Computed values

Cd_{In} in triclinic In₂SCl₄ in P-1 was studied in the study of a defect (r²SCAN+rVV10, along one configuration coordinate), where its acceptor emission bandwidth at RT equals 0.53 eV and its total Huang-Rhys (HR) factor of the defect centre equals 35.5. P_{S} in tetragonal K₂PdSi₅S₁₂ in P4/nbm was studied in DFT (r2SCAN), where its acceptor emission bandwidth at RT equals 0.32 eV. P on S's site in KAsS2 in R-3 was studied in the study of a defect (r²SCAN+rVV10, along one configuration coordinate), where its acceptor emission bandwidth at RT equals 0.35 eV and its total Huang-Rhys (HR) factor of the defect centre equals 10.2. Within the study of a defect (r²SCAN, along one configuration coordinate), Ca on Y's site in Na2Y14IrO14I14Br5 in P-1 is found to have an acceptor emission bandwidth at RT of 0.30 eV and a total Huang-Rhys (HR) factor of the defect centre of 11.7. As_{Se} in orthorhombic LuSeI in Pmmn was studied in the study of a defect (r²SCAN+rVV10, along one configuration coordinate) (remark: relaxed again to a c axis 12% shorter than its try's), where its acceptor emission bandwidth at RT equals 0.38 eV and its total Huang-Rhys (HR) factor of the defect centre equals 32.4. Within the study of a defect (r²SCAN+rVV10, along one configuration coordinate), S on Cl's site in Si2PNCl2 in P3 is found to have an acceptor emission bandwidth at RT of 0.46 eV and a total Huang-Rhys (HR) factor of the defect centre of 10.2. Sb_{Te} in tetragonal CdZnBe₂Te₄ in I-4 was studied in the study of a defect (r²SCAN+rVV10, along one configuration coordinate), where its acceptor emission bandwidth at RT equals 0.28 eV and its total Huang-Rhys (HR) factor of the defect centre equals 9.1. P_{S} in tetragonal Li₄Zn₃S₅ in I-4m2 was studied in DFT (r2SCAN), where its acceptor emission bandwidth at RT equals 0.34 eV. Within the study of a defect (r²SCAN+rVV10, along one configuration coordinate), Sb_{Te} in tetragonal MgCdZn₂Te₄ in I-4 is found to have an acceptor emission bandwidth at RT of 0.26 eV and a total Huang-Rhys (HR) factor of the defect centre of 11.5. Within the study of a defect (r²SCAN+rVV10, along one configuration coordinate), P_{S} in tetragonal ordered Cd₀.₂Zn₀.₈S in I-4 is found to have an acceptor emission bandwidth at RT of 0.35 eV and a total Huang-Rhys (HR) factor of the defect centre of 13.1. Within the study of a defect (r²SCAN, along one configuration coordinate), P on S's site in MgCdBe2S4 in Pc is found to have an acceptor emission bandwidth at RT of 0.43 eV and a total Huang-Rhys (HR) factor of the defect centre of 11.1. Mg_{Sc} in triclinic BiSc₄IrSb₄I₃₀ in P1 was studied in the study of a defect (r²SCAN+rVV10, along one configuration coordinate), where its acceptor emission bandwidth at RT equals 0.28 eV and its total Huang-Rhys (HR) factor of the defect centre equals 12.6. Within the study of a defect (r²SCAN, along one configuration coordinate), Ni on Cu's site in LiCuMgSiS4 in I-4 is found to have an acceptor emission bandwidth at RT of 0.33 eV and a total Huang-Rhys (HR) factor of the defect centre of 6.9. Within the study of a defect (r²SCAN+rVV10, along one configuration coordinate), B on C's site in GeSi7C8 in P3m1 is found to have an acceptor emission bandwidth at RT of 0.33 eV and a total Huang-Rhys (HR) factor of the defect centre of 2.8. P_{S} in triclinic Li₂Mg₂Hg₃Al₂S₉ in P1 was studied in the study of a defect (r²SCAN+rVV10, along one configuration coordinate), where its acceptor emission bandwidth at RT equals 0.38 eV and its total Huang-Rhys (HR) factor of the defect centre equals 14.5. Within r²SCAN+rVV10, Pb on Bi's site in SrBi2O4 in C2/m is found to have an acceptor emission bandwidth at RT of 0.50 eV and a total Huang-Rhys (HR) factor of the defect centre of 17.6.